Calculated properties

We ran transition-state theory on r²SCAN+rVV10 on the reaction O-H* + HfCpCl3 → O-Hf(C5H5)Cl2* + HCl (HfCpCl3 = trichloro(cyclopentadienyl)hafnium) at a full inhibitor layer of (dimethylamino)trimethylsilane (bound by SiMe3(NMe2) + H* → SiC3H9* + C2H7N; 2.5 per nm²) on a-HfO2 (6.7 OH/nm²) (lateral cell area 1.19 nm², under 10 Pa of gas) (remark: not checked against measurements; from a constrained structure, not a true saddle; one patch of a glass that a learned potential made; with estimated vibrations) and found that its log10 of the frequency factor for reaction of the adsorbed molecule in s⁻¹ at 250 °C is 11.1 and its log10 of the rate constant from the adsorbed state in s⁻¹ at 250 °C is -2.7.
We ran transition-state theory on r²SCAN+rVV10 on the reaction N-H* + MoCp2H2 → N-MoH(C5H5)2* + H2 (MoCp2H2 = bis(cyclopentadienyl)dihydridomolybdenum) at a full inhibitor layer of acetylacetone (enol) (bound by Hacac + NH2* → C5H7O2* + NH3; 3.4 per nm²), less one molecule per cell, on amorphous Si3N4 with surface densities of 4.3 NH2 and 4.3 NH per nm² (lateral cell area 1.16 nm², under 10 Pa of gas) (remark: not checked against measurements; a spectator ligand has slipped on or left its metal; an unconfirmed saddle; its edge-sharing tetrahedra may be unusually reactive; one patch of a glass that a learned potential made; the slab has a lower form; with estimated vibrations) and found that its log10 of the frequency factor for reaction of the adsorbed molecule in s⁻¹ at 250 °C is 11.5 and its log10 of the rate constant from the adsorbed state in s⁻¹ at 250 °C is -20.0.